At the HSE06 level, Cd2(NH3)F4 (space group R-3m) shows a calculated min. direct gap of 5.22 eV and a calculated E_gap with SO coupling of 4.53 eV.
According to HSE06, NaBa4B3N6 (space group Im-3m) has a calculated min. direct gap of 3.73 eV and a calculated E_gap with SO coupling of 3.12 eV.
According to r²SCAN, BeSi4O9 (space group Ccc2) has a calculated min. direct gap of 6.60 eV.
According to HSE06, Ca3TaF11 (space group P-1) has a calculated min. direct gap of 7.10 eV.
Experimentally, Ag2ZnSiS4 (Pc) has a band gap of 3.28 eV (monoclinic, direct) and a density of 4.366 g/cm³ (monoclinic, calculated from X-ray cell). According to HSE06, wurtzite-kesterite Ag2ZnSiS4 has a calculated min. direct gap of 3.04 eV, a calculated E_gap with SO coupling of 2.92 eV, a ρ_calc of 4.29 g/cm³ and an energy above the lowest-energy combination of other phases of -20 meV per atom.
According to HSE06, Na3SbO (space group P21) has a calculated min. direct gap of 1.34 eV and a calculated E_gap with SO coupling of 1.16 eV.
At the HSE06+D3 level, Rb3Mg2ZnAs3 (space group Cmme) shows a calculated min. direct gap of 1.90 eV, a calculated E_gap with SO coupling of 1.70 eV, a ρ_calc of 4.26 g/cm³ and an energy above the lowest-energy combination of other phases of -3 meV per atom.
According to HSEsol, SrAl2C2 (space group P-3m1) has a calculated min. direct gap of 2.08 eV, a ρ_calc of 3.99 g/cm³ and an energy above the lowest-energy combination of other phases of 24 meV per atom.